DFT results

| formula | system | functional | remark | passivation reaction energy (negative if exothermic) exchanging atoms with orthorhombic S8 and N2 molecules (Fermi level at mid-gap of GaN) [eV] |
|---|---|---|---|---|
| N dangling bond (backed by three Ga) with S in place of the N near the interface of Al2SiO5 on GaN(0001) | in the GaN, 1.2 Å away from interface 2 with Al₂SiO₅, nitrogen face (0001̄) | r²SCAN | one site in one model; not checked against measurements | -1.57 |